DFT results

Q: What does r2SCAN+rVV10 give for the etch step (*O)SiF3 + CF2(g) → SiF3-CF2-*O (CF2 inserting into the Si-O back bond; once the site has reacted with 2 HF) on amorphous SiO2 with 4.1 F per nm² (at a site with one Si that starts bonded to F at 1.56, F at 1.57, F at 1.57 and O at 1.60 Å, whose 1.60 Å bond breaks, 1.45 nm² cell) (remark: not checked against measurements; one patch of a glass that a learned potential made; one site of one small amorphous model; the surface is metastable, as it has a lower form)?
A: The energy of adsorption before reaction (negative = favourable) is -0.30 eV and the product energy relative to the separated reactants is -0.56 eV.

Q: What does rev-vdW-DF2//r2SCAN+rVV10 give for the reaction O-H* + SiMe(NMe2)3 → O-SiMe(NMe2)2* + HNMe2 (first ligand exchange) on hydroxylated α-Al2O3(0001), with 15.3 bridging OH per nm² (1.37 nm² cell) (remark: not checked against measurements)?
A: The pre-reaction adsorption energy (negative = energetically favorable) is -0.73 eV, the reaction energy from separated reactants to separated products is -0.62 eV, the reaction energy at the best site found, after byproduct desorption and relative to the separated reactants is -0.80 eV, the E(adsorbed products before desorption) − E(separated reactants) is -1.12 eV and the gaseous product desorption energy is 0.49 eV.